With DFT-HSE06, we obtain for the P_O defect (site 5 of 6) in Bi2Ti4O11 (P-1) (1 in 22) an a-axis length of 14.91 Å, a unit-cell edge length b of 3.888 Å, a c-axis length of 10.35 Å, an average distance from the impurity site to the 3 nearest atoms of 2.198 Å and a change in average atomic volume of 6.048 %.